- titanium beryllium silicide (Ti3Be4Si4) (Immm, No. 71): r2SCAN (remark: the magnetic order is undecided) maximum local magnetic moment 0.23 μB, μ_0M_s 0.07 T, unsigned degree of spin polarisation at EF 22 %, min(E_non-FM) − EFM 4 meV per magnetic atom
- CoGeTe (Pbca, No. 61), (001)-oriented surface, spin polarisation off: r2SCAN+rVV10 valence band maximum below the vacuum level 5.13 eV